DFT results

## isolated antimony adatom on the clean (0001) face of alpha-phase Al2O3, adsorption only, no surface reaction
rev-vdW-DF2 results
remark: the same calculation in r2SCAN+rVV10 missed its lab check
binding energy relative to the free atom (positive = bound): 1.23 eV

## hydroxylated m-HfO2(-111), OH_t = 2.3 nm⁻² and OH_br = 2.3 nm⁻² (t = terminal, br = bridging), reaction O-H* + SiH3(NSi2H6) → O-SiH3* + disilazane (first ligand exchange), in-plane supercell area 1.31 nm²
transition-state theory on HSE06-D3(BJ)//r2SCAN+rVV10 results
remark: r2SCAN+rVV10 missed its lab check on barriers; a more strongly bound state lies off this path; other bonds change too; the products lie above the transition state
log k (base 10, s⁻¹) referenced to the adsorbed state, T = 100 °C: 9.9
log k (base 10, s⁻¹) referenced to the adsorbed state, T = 200 °C: 10.3
log k (base 10, s⁻¹) referenced to the adsorbed state, T = 300 °C: 10.6
log k (base 10, s⁻¹) referenced to the adsorbed state, T = 400 °C: 10.8

## amorphous InGaZnO4 (a-InGaZnO4), O atom (bonded to 1 In, 1 Ga and 1 Zn; 2.93 Å from the defect) at interstitial H (charge -1; as a hydroxyl; nearest metals In at 2.4 Å, Zn at 2.5 Å, Ga at 2.6 Å, Zn at 2.9 Å and In at 3.0 Å)
DFT-r2SCAN results
remark: such values missed their lab check; a learned potential made the glass; the structure isn't a minimum in HSE06; it may ionize in a larger cell; metals trap two of the electrons, and in HSE06 such forms are almost never as stable as charge +1
¹⁷O NMR quadrupolar coupling parameter C_Q: 5.43 MHz
asymmetry parameter η of the electric field gradient tensor: 0.41

## wurtzite AlN alloyed with La at 16.7% of cation sites, where La-containing and La-free basal cation planes alternate, Al40La8N48 supercell, cell shape and volume relaxed to zero stress
DFT (LDA) results
stiffened longitudinal acoustic velocity along c: 8.73 km s⁻¹

## antiperovskite La3InC, structure optimized with r2SCAN
DFT-r2SCAN results
average carrier speed at the Fermi level: 3.18 ×10⁵ m/s

## α-cristobalite SiO2(101) with 4.9 single silanols per nm², surface O atom (bonded to H and Si, and to Zr of the adsorbate; 0.1 Å above the adsorbate-free surface's top heavy atom) beside the adsorbed product of the step O-H* + Zr(NEtMe)4 → O-Zr(NEtMe)3* + HNEtMe, coverage 0.61 per nm²
HSE06 ΔSCF on r2SCAN+rVV10 geometries results
remark: its lab check passed, but had no case like this; the product may have lower forms
O 1s XPS binding energy referred to the vacuum level of the surface before adsorption and calibrated to a single measured peak: 538.94 eV
XPS chemical shift of O 1s from the substrate component: 0.99 eV

## gaseous GeMe(NMe2), name: (dimethylamido)(methyl)germanium
ωB97M-V//ωB97X-D3(BJ) results
Ge 4p character of the added electron's orbital in the geometry-optimised anion: 86 %
N 2p character of the added electron's orbital in the geometry-optimised anion: 6 %
H 1s character of the added electron's orbital in the geometry-optimised anion: 4 %
excess-electron orbital weight outside the occupied free-atom shells (relaxed anion): 4 %
RMS radius of the excess-electron orbital in the relaxed anion: 2.3 angstrom

## Mo/t-MoSi2(112) adlayer system with atomic Mo on the Si termination, slab cell with a surface area of 1.24 nm²
r2SCAN+rVV10//rev-vdW-DF2 results
remark: not checked against measurements; the surface itself rearranges; lies above a mixture of thinner and denser layers in rev-vdW-DF2; may be far too high, as forms that rebuild the surface were set aside
average formation energy per adsorbate with respect to solid Mo, 14.5 adsorbates/nm²: 0.67 eV

## wurtzite Al0.67Sc0.33N with oxygen substituted on 12.5% of anion sites and a compensating cation-vacancy concentration of 4.17% of cation sites, fully relaxed Al30Sc16N42O6 supercell, one special quasi-random structure
DFT (LDA) results
stiffened longitudinal acoustic velocity along c: 8.20 km s⁻¹

## GaEt3 adsorbed on bare Si(100), with buckled dimers (p(2×2)), molecularly adsorbed at 0.85 per nm²
r2SCAN+rVV10 results
remark: at best metastable, as a reacted form is lower in r2SCAN+rVV10
net Bader charge of the adsorbate: -0.17 e
ΔE_vac on adsorption: -0.24 eV

## atomic H adsorbed on Mo(110) precovered with 2.7 CH2CHCH2 per nm², 1.12 nm² cell
rev-vdW-DF2 results
shortest H–Mo bond length between adsorbate and surface: 1.95 angstrom

## wet-etch step in which HCl in water breaks the In-Sb bond of the InSb cluster model InCl2(H2O)-SbH2, 3 extra explicit H2O, [preassociated etchant] = 1 M, via initial coordination of the entering group to the metal
ωB97M-V/SMD//B3LYP-D4 results
remark: this method missed its lab check; the metal has fewer neighbors than in many solids, so may react far more easily than its film; the metal may hold too few waters; ωB97M-V's barriers on metals are below measured ones
gas-phase electronic contribution to the activation free energy at 25 °C: 145.0 kJ/mol
ΔΔG‡_solv (continuum model, 25 °C): -50.6 kJ/mol
zero-point correction to the Gibbs free energy barrier at 25 °C: -14.8 kJ/mol
thermal enthalpy contribution to the Gibbs free energy of activation at 25 °C: -1.0 kJ/mol
entropy term (-TΔS) of the free energy barrier at 25 °C: 0.9 kJ/mol

## antipolar orthorhombic (Pbca) HfO2 with Lu on 12.5% of the cation sites and Nb on 12.5% of the cation sites, stress-free, one quasi-random Hf24Lu4Nb4O64 cell
DFT-PBEsol results
remark: not checked against measurements
shortest axis of the pseudocubic unit cell: 4.995 angstrom
middle pseudocubic lattice parameter: 5.056 angstrom
longest edge of the pseudocubic cell: 5.220 angstrom

## pre-reaction complex of the gas-phase oxidative addition RhCl3 + HI → RhHCl3I, singlet state
ωB97X-D3(BJ) results
remark: a ground state's spin is unsure
S_rel (298 K, 1 bar, separated reactants as zero): -123.9 J/(mol K)

## gas-phase DEA reaction MoF3Cl3 + e⁻ → MoF3Cl2⁻ + Cl
PBE0-D3(BJ)//ωB97X-D3(BJ) results
remark: not checked against measurements
0 K thermochemical threshold energy: -1.95 eV

## gaseous [Al(iPr)3]2
PBE0-D3(BJ) results
minimum Al-C distance from the central atom to a ligand: 1.998 angstrom
max. Al-C bond length (central atom to ligand): 2.252 angstrom
partial charge on the central Al from IAO population analysis: 0.93 e
net Bader charge on the Al center: 2.31 e
M–M distance, where M is the central atom: 2.577 angstrom

## monoclinic Ga2O3, substitutional Sc on the Ga site (Sc_Ga), lowest-energy configuration for each charge state
DFT-r2SCAN results
remark: not checked against measurements
lowest principal elastic dipole moment at charge 0 (positive sign: defect expands the lattice): 6.1 eV
median of the three elastic dipole tensor eigenvalues for the defect with charge 0 (positive when the crystal tends to expand): 7.0 eV
highest principal component of the elastic dipole tensor, P_max (charge state 0, positive for expansion of the host): 7.7 eV

## HfSi in Pnma, off-center O on the Si site
LAK + defect scattering theory results
remark: not checked against measurements; only the initial slope, as a whole at.% may add far less; spin-orbit coupling would change it
direction-averaged residual resistivity per atomic percent in the dilute limit: 43.2 μΩ cm per at.%

## near-interface O vacancy in Al2O3/Al0.25Ga0.75N(0001), 0.8 Å into the amorphous Al2O3 from interface 1, the Ga face, (0001), of Al0.25Ga0.75N against Al2O3, total charge 0, reaction: the O vacancy + H2 → 2 H on its cations
r2SCAN+rVV10 + transition-state theory with a kT/h prefactor results
remark: one path at one site in one model; an end point may not be fully relaxed; more than one step, with one saddle converged; the path dips below its end; the products have a lower arrangement; not checked against measurements
log10 k_−1 (k_−1 in s⁻¹, reverse step, ZPE-corrected) at 125 °C: 3.5
log10 k_−1 (k_−1 in s⁻¹, reverse step, ZPE-corrected) at 400 °C: 7.6

## fluorinated wurtzite ZnO (10-10) surface with an F coverage of 11.9 nm⁻², reaction Zn* + 2 F* + CH3OH(g) → Zn vacancy + ZnF(OCH3)(g) + HF(g) at a top Zn atom (originally bonded to 4 F and 1 O), 1.34 nm² slab cell
ωB97M-V//r2SCAN+rVV10 results
remark: r2SCAN+rVV10 missed its lab check on which materials etch; the surface is metastable, as it has a lower form
energy change of the overall reaction per etched atom: 3.07 eV

## intermediate in the aqueous cleavage of the Si-C bond of Si(OH)3-CH(SiH3)2 (a cluster model of SiC or SiCO) by OH⁻, 3 further explicit waters, etchant at 1 mol/L, associative path; at this point: adduct
B3LYP-D4/C-PCM results
length of the Si–C bond to the leaving group: 1.901 angstrom

## gaseous Co(CH2CHCH2)(CO)2
ωB97X-D3(BJ) results
magnitude of the dipole moment: 2.02 D

## otherwise H-passivated 4H-SiC(000-1) surface with bilayer-high steps, reaction SiH2Cl2(g) → SiHCl2* + H* (dissociative adsorption; SiHCl2 goes to the C atom and H to the Si atom) at an atom of a step's edge and a top atom bonded to it (bare Si and bare C), in-plane supercell area 2.62 nm²
RPBE//r2SCAN+rVV10 results
remark: not checked against measurements
adsorption energy before reaction, E(adsorbed) − E(separated): 0.23 eV
reaction energy from separated reactants to product: -2.26 eV

## gas-phase dissociative ionization e⁻ + MoCl3(NCMe)2 → MoCl3(NCMe)⁺ + MeCN + 2 e⁻, NCMe: acetonitrile
ωB97M-V//ωB97X-D3(BJ) results
remark: not checked against measurements
0 K thermochemical threshold energy: 8.11 eV

## uncovered (0001) face of ruthenium, C atom (bonded to H, 2 C and Hf; one of 5 alike) of intact adsorbed HfCp2Me2, coverage = 0.99/nm2
RPBE ΔSCF on r2SCAN+rVV10 geometries results
remark: not checked against measurements; at best metastable, as a reacted form is lower; a charge-transfer final state, so the main line may lie higher
core-level C 1s binding-energy shift (relative to C bonded to H, 2 C and Hf in gaseous HfCp2Me2, after adding the adsorbate-free surface's work function): -0.01 eV

## CHCHCHCC adsorbed on Si-terminated NbSi2(10-12)
rev-vdW-DF2 results
net Bader charge of the adsorbate: -3.39 e
work function change upon adsorption at one adsorbate per 1.53 nm²: -0.27 eV
harmonic ν_max of the adsorbate: 2990 1/cm

## gas-phase ion-pair formation e⁻ + BMe2(OH) → BMe2⁺ + OH⁻ + e⁻
B2GP-PLYP-D3(BJ)//ωB97X-D3(BJ) results
remark: not checked against measurements
0 K thermochemical threshold energy: 10.58 eV

## the reaction SiH3OC(CH3)(CHC(CH3)(O))* → acac* + SiH3* on Ru/Si-terminated CsCl-type RuSi(110), acac: acetylacetonate
harmonic transition-state theory on optB88-vdW//rev-vdW-DF2 results
remark: the same calculation in rev-vdW-DF2 missed its lab check on barriers; a lower, chelated state may have been missed; it probably has a faster way to split
log10 of the forward rate coefficient in s⁻¹ at 200 °C: 3.8
log10 of the forward rate coefficient in s⁻¹ at 300 °C: 5.4
log10 of the forward rate coefficient in s⁻¹ at 400 °C: 6.6

## Rh(PF3)4 adsorbed on the Rh(111) surface
RPBE//rev-vdW-DF2 results
remark: the same calculation in rev-vdW-DF2 missed its lab check; some starts fell apart, so it may be short-lived
energy of formation from Rh(s), HF(g), PH3(g) and H2(g): -4.98 eV

## hydrogenated amorphous silicon nitride (SiN:H) with 20% H (modelled as Si44N62H26), one H2O molecule, at one cell's bottleneck, in a ring of 9 Si and 9 N atoms, centred 1.7 Å from the nearest atom of the undisturbed glass, closest contact H to H 1.36 Å
rev-vdW-DF2 on r2SCAN+rVV10 geometries results
remark: not checked against measurements; the glass is a bond-switching model; for the intact gas, which may also react with the glass
ETS − E_gas for permeation (TS: highest point of the easiest path through the glass, gas: free-gas reference state): 0.50 eV
energy barrier for diffusion along the easiest path through the glass (highest point minus lowest-energy site): 1.15 eV

## gas-phase formation of In(SiH3)(CH3)2 and SiH3CH3 from In(CH3)3 and Si2H6 by silylation
ωB97X-D3(BJ) results
length of the reacting In–C bond in the first reactant: 2.15 angstrom
Mayer bond order (MBO) of the reactive In–C bond in the first reactant: 1.03
In Hirshfeld charge (first reactant): 0.60 e
reacting Si–Si bond distance in reactant 2: 2.33 angstrom
Mayer bond order for the Si-Si bond of the second reactant that undergoes reaction: 0.95
Hirshfeld atomic charge of Si at the reaction center in reactant 2: 0.2 e

## gas-phase reaction RuCp2 + SiF(OSiH3)3 → RuCpF + Si(OSiH3)3(cyclo[CHCHCHCHCH]), second reactant: a molecular model of a fluoride; surface modeled: silica
ωB97X-D3(BJ) results
entropy change at 298 K and 1 bar from the separated reactants to the singlet activated complex of step 1 of 2: -208.6 J/(mol K)
zero-point part of the activation enthalpy with respect to the separated reactants in step 1 of the 2-step singlet mechanism: 1.0 kJ/mol